First-principles data

HSE06 ΔSCF on r²SCAN+rVV10 geometries run on (001)-oriented monoclinic HfO₂ after surface hydroxylation (7.6 × 10¹⁴ OH/cm² in bridging sites), Cl atom (in ClHf; bonded to Hf) of the adsorbed product of the step O-H* + (O)2HfCl2* → (O)3HfCl* + HCl (earlier: HfCl4 binds at O-H and loses Cl as HCl, then the grafted group loses Cl as HCl to another O-H), θ = 0.95 nm⁻² (remark: its lab check passed, but had no case like this; the product may have lower forms) finished: core-level Cl 2p3/2 binding energy (from the vacuum level of the adsorbate-free surface, calibrated to one measured line) = 203.62 eV